r2SCAN+D3(BJ) run on PtS3Te3Zr2 (Cm) finished: mean Pt-site bond distance (CN = 3) = 2.499 Å